When the reaction Ru(PhEt)(Et-chd) → Ru(PhEt)* + Et-chd (Ru(PhEt)(Et-chd) = (1-ethyl-1,4-cyclohexadiene)(ethylbenzene)ruthenium) at a full inhibitor layer of butylphosphonic acid (bound by BuPO3H2 + OH* → PC4H10O3* + H2O; 3.4 per nm²) on a-SiO<sub>2</sub> with a surface OH coverage of 4.1 per nm² (A = 1.45 nm², P = 10 Pa) is calculated with transition-state theory on optB88-vdW//r2SCAN+rVV10 (remark: not checked against measurements; a spectator ligand has slipped on or left its metal; from a constrained structure, not a true saddle; one patch of a glass that a learned potential made; the constraint may raise the top; the slab has a lower form; the true top may be higher; with estimated vibrations), the log10 of the net rate per site in s⁻¹ at 150 °C, ignoring competing reactions is -38.5, the log10 of the net rate per site in s⁻¹ at 250 °C, ignoring competing reactions is -31.6 and the log10 of the net rate per site in s⁻¹ at 350 °C, ignoring competing reactions is -26.8.

When the reaction Mo(CO)6 → Mo(CO)5* + CO* at a full inhibitor layer of thiophene (bound by thiophene → C4H4S*; 2.7 per nm²) on bare W(110) (1.48 nm² cell, gas at 10 Pa) is calculated with transition-state theory on r2SCAN+rVV10 (remark: not checked against measurements; from a constrained structure, not a true saddle; other bonds change too; the top may be a constrained point on the way into the layer; with estimated vibrations), the log10 of the net rate per site in s⁻¹ at 150 °C, ignoring competing reactions is -4.2, the log10 of the net rate per site in s⁻¹ at 250 °C, ignoring competing reactions is -3.8 and the log10 of the net rate per site in s⁻¹ at 350 °C, ignoring competing reactions is -3.5.

When the reaction Hf(NMe2)4 → HfC8H24N4(H)* (in which the surface's O-H bond parts, with what it took from the surface in brackets; Hf(NMe2)4 = tetrakis(dimethylamido)hafnium) at a full inhibitor layer of pyrrole (bound by pyrrole + OH* → C4H4N* + H2O; 3.3 per nm²) on a-HfO<sub>2</sub> with a surface OH coverage of 6.7 per nm² (A = 1.19 nm², P = 10 Pa) is calculated with transition-state theory on HSE06-D3(BJ)//r2SCAN+rVV10 (remark: not checked against measurements; from a constrained structure, not a true saddle; one patch of a glass that a learned potential made; the product can fall back, so it assumes a further step that takes 1 s; the top may be a constrained point on the way into the layer; with estimated vibrations), the log10 of the net rate per site in s⁻¹ at 150 °C, ignoring competing reactions is -2.4, the log10 of the net rate per site in s⁻¹ at 250 °C, ignoring competing reactions is -5.9 and the log10 of the net rate per site in s⁻¹ at 350 °C, ignoring competing reactions is -8.3.

We ran transition-state theory on optB88-vdW//r2SCAN+rVV10 on the reaction [C4H9S]* + SiH3(NiPr2) → NiPr2* + [C4H9S]SiH3 (SiH3(NiPr2) = (diisopropylamino)silane) at a full inhibitor layer of butanethiol (bound by BuSH → C4H9S* + ½ H2; 5.7 per nm²), less one molecule per cell, on clean ruthenium (0001) surface (A = 1.57 nm², P = 10 Pa) (remark: not checked against measurements; from a constrained structure, not a true saddle; the final products' energy is unknown; with estimated vibrations) and found that its log10 of the net rate per site in s⁻¹ at 150 °C, ignoring competing reactions is -37.2, its log10 of the net rate per site in s⁻¹ at 250 °C, ignoring competing reactions is -30.3 and its log10 of the net rate per site in s⁻¹ at 350 °C, ignoring competing reactions is -25.6.

We ran transition-state theory on optB88-vdW//r2SCAN+rVV10 on the reaction HfCl4 → HfCl3* + Cl* at a full inhibitor layer of 3-hexyne (bound by hexyne → C6H9* + ½ H2; 2.8 per nm²), less one molecule per cell, on TiN(100) (clean surface) (A = 1.78 nm², P = 10 Pa) (remark: not checked against measurements; its electronic state is in doubt; the product can fall back, so it assumes a further step that takes 1 s; with estimated vibrations) and found that its log10 of the net rate per site in s⁻¹ at 150 °C, ignoring competing reactions is -9.4, its log10 of the net rate per site in s⁻¹ at 250 °C, ignoring competing reactions is -7.4 and its log10 of the net rate per site in s⁻¹ at 350 °C, ignoring competing reactions is -6.2.

We ran transition-state theory on rev-vdW-DF2//r2SCAN+rVV10 on the reaction Hf(NMe2)4 → Hf(NMe2)3* + NMe2* (Hf(NMe2)4 = tetrakis(dimethylamido)hafnium) at a full inhibitor layer of diethyl sulfide (bound by Et2S → C4H9S* + ½ H2; 2.7 per nm²) on bare Cu(111) (1.48 nm² cell, gas at 10 Pa) (remark: not checked against measurements; a product has no bond to the surface, and might desorb; from a constrained structure, not a true saddle; the inhibitors move aside, over an unknown barrier; the product can fall back, so it assumes a further step that takes 1 s; with estimated vibrations) and found that its log10 of the net rate per site in s⁻¹ at 150 °C, ignoring competing reactions is -24.1, its log10 of the net rate per site in s⁻¹ at 250 °C, ignoring competing reactions is -23.0 and its log10 of the net rate per site in s⁻¹ at 350 °C, ignoring competing reactions is -22.3.

We ran transition-state theory on r2SCAN+rVV10 on the reaction MoCl5 → MoCl4* + Cl* at a full inhibitor layer of acetic acid (bound by AcOH + OH* → C2H3O2* + H2O; 4.1 per nm²), less one molecule per cell, on a-TiO<sub>2</sub> with a surface OH coverage of 4.1 per nm² (A = 1.46 nm², P = 10 Pa) (remark: not checked against measurements; one patch of a glass that a learned potential made; the product can fall back, so it assumes a further step that takes 1 s; with estimated vibrations) and found that its log10 of the net rate per site in s⁻¹ at 250 °C, ignoring competing reactions is -7.6, its log10 of the net rate per site in s⁻¹ at 400 °C, ignoring competing reactions is -9.1 and its log10 of the net rate per site in s⁻¹ at 550 °C, ignoring competing reactions is -10.0.

When the reaction MoOCl4 → MoOCl3* + Cl* on amorphous WO3 with 4.1 OH per nm² (a model of tungsten's native oxide) (1.46 nm² cell, gas at 10 Pa) is calculated with transition-state theory on rev-vdW-DF2//r2SCAN+rVV10 (remark: this method missed its lab check on sticking probabilities; one patch of a glass that a learned potential made; the product can fall back, so it assumes a further step that takes 1 s; with estimated vibrations), the log10 of the net rate per site in s⁻¹ at 150 °C, ignoring competing reactions is -3.3, the log10 of the net rate per site in s⁻¹ at 250 °C, ignoring competing reactions is -5.4, the log10 of the net rate per site in s⁻¹ at 350 °C, ignoring competing reactions is -6.8 and the log10 of the net rate per site in s⁻¹ at 450 °C, ignoring competing reactions is -7.8.

We ran transition-state theory on HSE06-D3(BJ)//r2SCAN+rVV10 on the reaction O-H* + MoO2Cl2 → O-MoO2Cl* + HCl at a full inhibitor layer of butanal (bound by butanal + H* → C4H9O*; 3.0 per nm²), less one molecule per cell, on monoclinic ZrO<sub>2</sub>(-111), hydroxylated (4.5 bridging OH per nm²) (A = 1.33 nm², P = 10 Pa) (remark: not checked against measurements; from a constrained structure, not a true saddle; other bonds change too; the products lie above the transition state; with estimated vibrations) and found that its log10 of the net rate per site in s⁻¹ at 250 °C, ignoring competing reactions is 2.3, its log10 of the net rate per site in s⁻¹ at 400 °C, ignoring competing reactions is 4.1 and its log10 of the net rate per site in s⁻¹ at 550 °C, ignoring competing reactions is 4.1.

When the reaction MoCl5 → MoCl4* + Cl* at a full inhibitor layer of tris(dimethylamino)(methyl)silane (bound by SiMe(NMe2)3 → SiC5H15N2* + C2H6N*; 1.3 per nm²), less one molecule per cell, on clean molybdenum (110) surface (A = 1.54 nm², P = 10 Pa) is calculated with transition-state theory on r2SCAN+rVV10 (remark: not checked against measurements; an upper limit; other bonds change too; with estimated vibrations), the log10 of the net rate per site in s⁻¹ at 250 °C, ignoring competing reactions is 4.1, the log10 of the net rate per site in s⁻¹ at 400 °C, ignoring competing reactions is 4.1 and the log10 of the net rate per site in s⁻¹ at 550 °C, ignoring competing reactions is 4.0.

When the reaction N-H* + Ru(C6H6)(chd) → N-Ru(C6H6)(chd·H)* (Ru(C6H6)(chd) = (benzene)(1,3-cyclohexadiene)ruthenium) on amorphous Si<sub>3</sub>N<sub>4</sub> with surface densities of 4.3 NH<sub>2</sub> and 4.3 NH per nm² (A = 1.16 nm², P = 10 Pa) is calculated with transition-state theory on optB88-vdW//r2SCAN+rVV10 (remark: r2SCAN+rVV10 missed its lab check on sticking probabilities; a lower path may exist; its edge-sharing tetrahedra may be unusually reactive; one patch of a glass that a learned potential made; other bonds change too; the product can fall back, so it assumes a further step that takes 1 s; the slab has a lower form), the log10 of the net rate per site in s⁻¹ at 150 °C, ignoring competing reactions is -12.9, the log10 of the net rate per site in s⁻¹ at 250 °C, ignoring competing reactions is -13.4, the log10 of the net rate per site in s⁻¹ at 350 °C, ignoring competing reactions is -13.7 and the log10 of the net rate per site in s⁻¹ at 450 °C, ignoring competing reactions is -13.9.

We ran transition-state theory on rev-vdW-DF2//r2SCAN+rVV10 on the reaction [C6H6N]* + Mo(MeCp)(CO)2(NO) → [C6H6N]Mo(MeCp)(CO)(NO)* + CO (Mo(MeCp)(CO)2(NO) = dicarbonyl(methylcyclopentadienyl)(nitrosyl)molybdenum) at a full inhibitor layer of aniline (bound by aniline + OH* → C6H6N* + H2O; 4.5 per nm²), less one molecule per cell, on amorphous Al2O3 with 7.2 OH per nm² (1.11 nm² cell, gas at 10 Pa) (remark: not checked against measurements; an unconfirmed saddle; one patch of a glass that a learned potential made; the slab has a lower form; with estimated vibrations) and found that its log10 of the net rate per site in s⁻¹ at 150 °C, ignoring competing reactions is -24.7, its log10 of the net rate per site in s⁻¹ at 250 °C, ignoring competing reactions is -20.5 and its log10 of the net rate per site in s⁻¹ at 350 °C, ignoring competing reactions is -17.6.

When the reaction MoO2Cl* + H2 → MoHO2* + HCl on amorphous MoO3 with 4.1 OH per nm² (a model of molybdenum's native oxide), carrying the product of O-H* + MoO2Cl2 → O-MoO2Cl* + HCl (A = 1.46 nm², P = 10 Pa) is calculated with transition-state theory on HSE06-D3(BJ)//r2SCAN+rVV10 (remark: not checked against measurements; an approximate top, which may be no true saddle; one patch of a glass that a learned potential made; the precursor's own reaction is doubtful; with estimated vibrations), the log10 of the net rate per site in s⁻¹ at 150 °C, ignoring competing reactions is -11.9, the log10 of the net rate per site in s⁻¹ at 250 °C, ignoring competing reactions is -9.1, the log10 of the net rate per site in s⁻¹ at 350 °C, ignoring competing reactions is -7.2 and the log10 of the net rate per site in s⁻¹ at 450 °C, ignoring competing reactions is -5.8.

When the reaction Si2H6 → SiH2(SiH3)* + H* (opening one of the surface's Si-Si bonds) on 2×1-reconstructed Si(100) with both atoms of each dimer terminated by one Cl apiece (A = 1.18 nm², P = 10 Pa) is calculated with transition-state theory on ωB97M-V//r2SCAN+rVV10 (remark: r2SCAN+rVV10 missed its lab check on sticking probabilities; a higher saddle may lie on the way; a lower, reacted state exists; the product can fall back, so it assumes a further step that takes 1 s; with estimated vibrations), the log10 of the net rate per site in s⁻¹ at 150 °C, ignoring competing reactions is -24.4, the log10 of the net rate per site in s⁻¹ at 250 °C, ignoring competing reactions is -19.7, the log10 of the net rate per site in s⁻¹ at 350 °C, ignoring competing reactions is -17.0 and the log10 of the net rate per site in s⁻¹ at 450 °C, ignoring competing reactions is -16.3.

When the reaction O-H* + RuCp2 → O-Ru(C5H5)* + CpH (RuCp2 = bis(cyclopentadienyl)ruthenium) on wurtzite CoO(0001) with 5.7 bridging OH per nm² (a model of cobalt's native oxide) (1.40 nm² cell, gas at 10 Pa) is calculated with transition-state theory on HSE06-D3(BJ)//r2SCAN+rVV10 (remark: r2SCAN+rVV10 missed its lab check on sticking probabilities; with estimated vibrations), the log10 of the net rate per site in s⁻¹ at 150 °C, ignoring competing reactions is -16.8, the log10 of the net rate per site in s⁻¹ at 250 °C, ignoring competing reactions is -13.5, the log10 of the net rate per site in s⁻¹ at 350 °C, ignoring competing reactions is -11.2 and the log10 of the net rate per site in s⁻¹ at 450 °C, ignoring competing reactions is -9.5.

We ran transition-state theory on optB88-vdW//r2SCAN+rVV10 on the reaction MoO2Cl2 → MoO2Cl* + Cl* on bare cubic TaN(100), distorted (1.54 nm² cell, gas at 10 Pa) (remark: r2SCAN+rVV10 missed its lab check on sticking probabilities; a higher saddle may lie on the way; a structure isn't fully relaxed; its electronic state is in doubt; the ideal slab's distortion is peculiar to this cell; the product can fall back, so it assumes a further step that takes 1 s; the product is barely a minimum; the saddle may be that of another motion) and found that its log10 of the net rate per site in s⁻¹ at 150 °C, ignoring competing reactions is -10.3, its log10 of the net rate per site in s⁻¹ at 250 °C, ignoring competing reactions is -8.2, its log10 of the net rate per site in s⁻¹ at 350 °C, ignoring competing reactions is -6.9 and its log10 of the net rate per site in s⁻¹ at 450 °C, ignoring competing reactions is -5.9.

We ran transition-state theory on rev-vdW-DF2//r2SCAN+rVV10 on the reaction [C6H15O3Si]* + Hf(NMe2)4 → NMe2* + [C6H15O3Si]Hf(NMe2)3* (Hf(NMe2)4 = tetrakis(dimethylamido)hafnium) at a full inhibitor layer of trimethoxy(propyl)silane (bound by Si(nPr)(OMe)3 → SiC6H15O3* + ½ H2; 1.8 per nm²) on bare Pt(111) (1.67 nm² cell, gas at 10 Pa) (remark: not checked against measurements; an unconfirmed saddle; the product can fall back, so it assumes a further step that takes 1 s; with estimated vibrations) and found that its log10 of the net rate per site in s⁻¹ at 150 °C, ignoring competing reactions is -18.9, its log10 of the net rate per site in s⁻¹ at 250 °C, ignoring competing reactions is -18.8 and its log10 of the net rate per site in s⁻¹ at 350 °C, ignoring competing reactions is -18.7.